According to DFT (PBEsol), RbSe2Y (space group R-3m) has an energy of formation of -1.8 eV per atom.